According to PBEsol, Sn3SbO4F3 (space group R3) has an effective mass of electrons of 1.38 m_0. At the HSE06 level, ZnN₆ (space group C2) (ε_biax = +1.6% in the (010) plane) (remark: doubtful) shows an effective mass of electrons of 1.44 m_0. According to HSE06, Pb₂ZrTiN₄ (space group P4mm) (in the unit cell of Ba₂ZrTiN₄) has an effective mass of electrons of 0.28 m_0. At the PBEsol+U level, Mg₃ZnPb₂S₄Se₂ (space group P1) (remark: doubtful: the result may have an error that comes from the set-up or the analysis) shows an effective mass of electrons of 1.02 m_0. According to rSCAN, B₃P₂As (space group P3m1) has an effective mass of electrons of 0.30 m_0. According to mBEEF, Pb₂Bi₂S₃Po₂ (space group P3̄m1) has an effective mass of electrons of 0.09 m_0. Measurements on Ar (Fm-3m) find an electron mass of 0.45 m_e (solid, from Wannier series of CH3I impurity, impurity exciton spectra). At the rVV10 level, fcc Ar shows an effective mass of electrons of 0.54 m_0. According to PBEsol, HfTiO₄ (space group P4̄2₁m) (ε_biax = +1% in the (001) plane) (remark: doubtful) has an effective mass of electrons of 3.01 m_0. At the r2SCAN level, Hf₃Si₂O₁₀ (space group R3̄m) shows an effective mass of electrons of 1.13 m_0. At the N12 level, C₂H₄N₂NiSe₄ (space group P2₁/c) (in the unit cell of C₂H₄N₂NiS₄) (remark: doubtful) shows an effective mass of electrons of 3.05 m_0. At the HSE06+D3 level, C₂HgN₂Te₂ (space group C2/m) shows an effective mass of electrons of 0.51 m_0. According to r²SCAN+rVV10, C₄₂F₂₈ (space group P1̄) (remark: doubtful) has an effective mass of electrons of 8.44 m_0. At the r²SCAN+rVV10 level, CS₂ (space group P4₂/mnm) (pressurized to 2 GPa) shows an effective mass of electrons of 0.86 m_0. At the HSE06 level, RbNa₂VO₄ (space group I4̄2m) (in the unit cell of KNa₂VO₄) shows an effective mass of electrons of 1.99 m_0. At the r2SCAN level, Na₂InBiI₆ (space group R3) (ε_biax = +0.5% in the (0001) plane) (remark: doubtful) shows an effective mass of electrons of 0.65 m_0. At the LDA level, C₁₀H₈Br₂I₂N₂Pd (space group P1̄) (remark: doubtful) shows an effective mass of electrons of 2.83 m_0. At the vdW-DF2 level, InB₂N₃ (space group P6₃/m) (remark: doubtful: it relaxed to a cell whose proportions differ from the given one's by over 8%) shows an effective mass of electrons of 0.78 m_0. At the r²SCAN+D3(BJ) level, C₁₈H₁₀Br₂O₂S₂ (space group P2₁/c) shows an effective mass of electrons of 1.40 m_0. At the PBEsol level, InGa₅P₆ (space group Pmm2) (strained +1.5% in shear between [100] and [010]) (remark: doubtful) shows an effective mass of electrons of 0.19 m_0. When unstrained ZnS (phase not stated) is measured, the electron mass is 0.28 m_e (at Γ). At the PBEsol level, ZnS (space group P6₃mc) (under uniaxial strain of +0.75% in the [11̄00] direction) shows an effective mass of electrons of 0.17 m_0. At the WC level, B₂PAs (space group R3m) (ε_biax = -2.4% in the (101̄0) plane) shows an effective mass of electrons of 0.31 m_0. At the PBEsol level, Cs₂Na₂NiPdSe₄ (space group Pmm2) shows an effective mass of electrons of 0.57 m_0. At the HSE06 level, Cs₃AlF₆ (space group I4/m) shows an effective mass of electrons of 0.44 m_0. At the r2SCAN level, Mg₃WN₄ (space group C2/m) (+1% equibiaxial strain in (001), other strain components zero) shows an effective mass of electrons of 1.33 m_0. At the TASK level, CdZnGeSe₄ (space group I4̄) (ε_biax = -1.5% in the (001) plane) shows an effective mass of electrons of 0.25 m_0. According to PBEsol, LiLuNiSn (space group F4̄3m) has an effective mass of electrons of 0.73 m_0. According to PBEsol, NaLiHfF6 (space group P312) (remark: doubtful) has an effective mass of electrons of 0.61 m_0. According to HSE06, Ag2UF8 (space group I4/mmm) (remark: doubtful) has an effective mass of electrons of 5.21 m_0. According to LDA, Na₂FeC₅N₆H₄O₃ (space group Pnnm) (ε_biax = -1% in the (001) plane) has an effective mass of electrons of 8.85 m_0. At the r2SCAN level, Hg3Mg5S7Se (space group P3m1) (-1% biaxial strain in the (0001) plane) shows an effective mass of electrons of 0.20 m_0. At the r²SCAN+D3(BJ)-ATM level, ScNaSnS4 (space group Imma) shows an effective mass of electrons of 0.26 m_0. According to r²SCAN+D4, POBr₃ (space group Pmn2₁) has an effective mass of electrons of 1.44 m_0.